DFT results

At the GGA-PBEsol level, the monoclinic BiAlTe3 (010) surface (space group P2_1/m) (8.3 Å thick) shows a surface energy γ of 0.21 J m-2.

According to PET-MAD-S 1.6+D3(BJ) (machine-learned potential), a sheet of Re2SSe3 (space group P-1) (1 layer) has an enthalpy of formation of -0.47 eV/atom.

At the PBEsol+DMFT level, Co substituting for Cr in InCrO2 (space group R-3m) (1 in 7) shows a maximum PM-phase persistent d-shell moment of 2.919 μB and a largest instantaneous d-shell magnetic moment of 3.064 μB.

According to r²SCAN, Mg substituting for In in BaInBi4 (space group F-43m) (1 in 4) has an energy of substitution of 0.57 eV.

At the GGA-PBEsol level, Ge substituting for Al (next to 6 Al, 2 Nb, 2 Ti and 2 W) in TiNbWAl5 (space group P4/mmm) (1 in 20) shows a DOS within ~0.4 eV of E_F of 0.587 states/eV per atom.

According to r²SCAN, neutral V_Nb in cubic Nb3Pd (space group Pm-3n) (supercell of 32 atoms) has a mean outward displacement of first-shell atoms from the defect site of -0.020 Å and a largest atomic shift in the host crystal of 0.090 Å.

At the GGA-PBEsol level, C40 NbSi2 (space group P6422) shows an enthalpy of formation of -0.66 eV/atom. Experiment gives it a formation enthalpy of -32.1 kcal/mol (298 K).

According to HSE, Cu_Zn (next to 8 Zn) in tetragonal YScZn6 (space group P4/mmm) (site fraction 1/24) has a DOS within ~0.4 eV of E_F of 0.246 states/eV per atom.